DFT results

Formula & System & Functional & Remark & ¹⁷O NMR quadrupolar coupling parameter C_Q [MHz] \\
\hline
amorphous indium gallium oxide with an atomic In:Ga ratio of 1:2 & O atom (bonded to 1 In and 2 Ga at 1.83 to 2.16 Å) (the lower in coupling of 2 such), undefected host, quenched structure no. 6 & LAK on r2SCAN geometries & such values missed their lab check; a learned potential made the glass; the sign means little, as η is near 1 & 3.43 \\
amorphous indium gallium oxide with an atomic In:Ga ratio of 2:1 & O atom (bonded to 4 In; 2.94 Å from the defect) at an O vacancy holding one H (charge +1; as H on metal; the missing O was bonded to 4 In; nearest metals In at 2.0 Å, In at 2.2 Å, In at 2.3 Å, In at 2.6 Å and In at 3.6 Å) & HSE06 on r2SCAN geometries & such values missed their lab check; a learned potential made the glass & -1.91 \\